Calculated properties

With r²SCAN, we obtain for the (110) face of monoclinic LiGaSi$_{2}$O$_{6}$ (space group C2/c) (O termination above GaO) a height of occupied surface states above the valence-band maximum (VBM) of 0.47 eV, a depth of empty surface states below the conduction band minimum of 0.16 eV and a directionally averaged tensile surface stress of 2.7 N/m.
Calculations on V$_{\mathrm{Rb}}$ in orthorhombic rubidium telluride (Rb$_{2}$Te$_{3}$) (space group Pnma) (growth conditions most conducive to defect formation) with r²SCAN+rVV10 with HSE06 band edges (remark: further charges may be stable) yield a formation energy with the Fermi level at midgap of 0.58 eV.
With r²SCAN+U, we obtain for the (001) face of monoclinic FeAlO(PO$_{4}$) (space group P2$_{1}$/c) (O termination above a half layer of O and FeO$_{2}$) a perpendicular relaxation of the outermost oxygen atoms away from the slab's central plane of -1.12 Å.
With HSE06, we obtain for Zn$_{\mathrm{Al}}$ in tetragonal copper zinc aluminum sulfide (CuZn$_{2}$AlS$_{4}$) (space group I-42m) (remark: further charges may be stable) an acceptor level (0/1-) above E$_{v}$ of 0.42 eV and an acceptor level (0/1-) below E$_{c}$ of 2.66 eV.
With r²SCAN, we obtain for Al$_{\mathrm{i}}$ migration in orthorhombic Si$_{2}$N$_{2}$O (space group Cmc2$_{1}$) (q = +3) a [0 0 1] migration barrier of 0.82 eV, an upper-bound migration energy E$_{m}$ parallel to the (1 0 0) plane of 3.52 eV and a three-dimensional diffusion barrier (upper limit) of 3.69 eV.
Calculations on V$_{\mathrm{B}}$ in orthorhombic CaB$_{4}$S$_{7}$ (space group Pmn2$_{1}$) (4b (0.25, 0.17, 0.39)) with r²SCAN with HSE06 band edges (remark: further charges may be stable) yield a PL FWHM (300 K, electron capture, initial charge -2) of 0.40 eV.
Calculations on the (01-12) face of μ-phase Ta$_{7}$Fe$_{6}$ (a half layer of Ta termination above Ta and Fe) with r²SCAN yield a perpendicular relaxation of the outermost tantalum atoms away from the slab's central plane of -0.02 Å.
Calculations on the (001) face of monoclinic zirconium niobium carbide (ZrNb$_{5}$C$_{5}$) (space group C2/m) (Nb termination above NbC and, on the other side, NbC termination above NbC and ZrC) with r²SCAN yield an average surface energy of 2.65 J/m² and an average of the principal surface stresses (mean of both faces, tension positive) of 1.0 N/m.
Calculations on Li$_{\mathrm{Ca}}$ in triclinic calcium titanium nitride (Ca$_{4}$TiN$_{4}$) (space group P-1) (Wyckoff position 2i (0.26, 0.77, 0.52)) with r²SCAN with HSE06 band edges (remark: further charges may be stable) yield a number of unpaired electrons in the +1 charge state of 0.00, a number of unpaired electrons in the 0 charge state of 1 and a number of unpaired electrons in the -1 charge state of 0.00.
Calculations on N$_{\mathrm{O}}$ in monoclinic zinc zirconium niobium oxide (ZnZrNb$_{2}$O$_{8}$) (space group P2) (2e Wyckoff site, (x, y, z) = (0.28, 0.8, 0.81)) with r²SCAN with HSE06 band edges (remark: further charges may be stable) yield a PL FWHM (300 K, electron capture, initial charge 0) of 0.68 eV.
With HSE06, we obtain for the (110) surface of LiCa2C3H (space group P4/mbm) (ending in Li2H2 over Ca, from the bulk band edges) a CBM depth below vacuum of 0.44 eV.
Calculations on In$_{\mathrm{Cu}}$ in delafossite CuInO$_{2}$ (space group R-3m) with r²SCAN with HSE06 band edges (remark: further charges may be stable) yield a zero-phonon energy for hole capture at a centre of charge 0 of 1.18 eV, a Franck–Condon shift for hole capture at charge 0 of 0.21 eV, a mean phonon energy ħω for hole capture at q = 0 of 50 meV, a ΔE$_{b}$ (classical, nonradiative hole capture, q = 0) of 1.12 eV, a PL peak position for radiative hole capture by the 0 charge state of 0.97 eV and a full width at half maximum of the emission band at 300 K for hole capture at charge 0 of 0.28 eV.
With r²SCAN, we obtain for the (010) face of brownmillerite Sr$_{2}$In$_{2}$O$_{5}$ (a half layer of O termination above O) a surface energy per unit area of 1.20 J/m².
With r²SCAN+rVV10, we obtain for the (110) face of monoclinic SnGeS$_{3}$ (space group P2$_{1}$/c) (Sn termination above S) a surface energy per unit area of 0.33 J/m².
Calculations on Mg on Al's site in monoclinic AlNbO4 (space group C2/m) with r²SCAN with HSE06 band edges (remark: further charges may be stable) yield an acceptor level (0/1-) above E$_{v}$ of 1.44 eV and an acceptor level (0/1-) below E$_{c}$ of 3.23 eV.
With r²SCAN, we obtain for a neutral Ti vacancy in Ti3ZnO (space group Cmcm) (site 8f at 0 0.37 0.04, Ti-rich) a formation energy before relaxation of 2.62 eV and a change in net magnetisation of 0.0 μB.